crystal & symmetry & theory & result \\
\hline
hexagonal YPt₂ & P6₃/mmc, hexagonal & r²SCAN & mass per unit volume 14.16 g/cm³; decomposition energy ΔE_d (compound minus competing phases) 96 meV per atom; energy of cohesion 6.28 eV per atom; Fermi-level density of states 0.45 per eV per atom \\
cubic La₃SnS & Pm3̄m, cubic & r²SCAN+rVV10 & mass per unit volume 5.82 g/cm³; decomposition energy ΔE_d (compound minus competing phases) 268 meV per atom; energy of cohesion 5.02 eV per atom; Fermi-level density of states 0.89 per eV per atom \\
NpIrP & I41md & r²SCAN & mass per unit volume 13.30 g/cm³; decomposition energy ΔE_d (compound minus competing phases) -72 meV per atom; energy of cohesion 6.14 eV per atom; Fermi-level density of states 0.47 per eV per atom \\
β-niobium(V) oxynitride & - & r²SCAN & mass per unit volume 6.35 g/cm³; decomposition energy ΔE_d (compound minus competing phases) -71 meV per atom; energy of cohesion 6.68 eV per atom \\